Simulation summary

HISS gives tetragonal intermetallic Zr$_2$MnRh [P4/mmm] a calculated bandgap of 0.00 eV.
BLYP predicts that a thin (10-10)-oriented layer of intermetallic PtAg$_5$ (approximately 13 Å in thickness, {11-20}-oriented in the parent hexagonal frame, mercury in place of the outermost silver) has a calculated bandgap of 0.00 eV.